According to rev-vdW-DF2, CHOH on acac-precovered Ir(211) (1.6 acac/nm²) (1.82 nm² cell, acac: acetylacetonate) (remark: the layer has a lower arrangement that the search missed; the search may have missed a lower arrangement of the layer) has a shortest C-Ir distance (adsorbate C, surface Ir) of 2.09 angstrom, a length of the C–H bond in the adsorbed state of 1.10 angstrom, a length of the C–O bond in the adsorbed state of 1.36 angstrom and a length of the O–H bond in the adsorbed state of 0.99 angstrom.